Calculated properties

Within transition-state theory on optB88-vdW//r²SCAN+rVV10, the reaction Ru(EtCp)2 → C14H17Ru* + H* (by C-H scission, on the surface's metal atoms; Ru(EtCp)2 = bis(ethylcyclopentadienyl)ruthenium) at a full inhibitor layer of (dimethylamino)trimethylsilane (bound by SiMe3(NMe2) + H* → SiC3H9* + C2H7N; 2.5 per nm²), less one molecule per cell, on disordered RuO₂/Ru(0001) with 3.8 OH nm⁻², a stand-in for ruthenium's native oxide (1.57 nm² supercell, gas pressure 10 Pa) (remark: not checked against measurements; from a constrained structure, not a true saddle; its electronic state is in doubt; one patch of a glass that a learned potential made; other bonds change too; the product can fall back, so it assumes a further step that takes 1 s; with estimated vibrations) is found to have a lg(r_net / s⁻¹) per site, competing pathways excluded, T = 150 °C of -10.6, a lg(r_net / s⁻¹) per site, competing pathways excluded, T = 250 °C of -11.4 and a lg(r_net / s⁻¹) per site, competing pathways excluded, T = 350 °C of -11.9.